## Ba4LuMn3O12 in R-3m, No. 166
DFT-HSE06 results
theoretical E_g: 0.21 eV

## RbNiP in P2_1/m, No. 11
r2SCAN+rVV10 results
theoretical E_g: 0.00 eV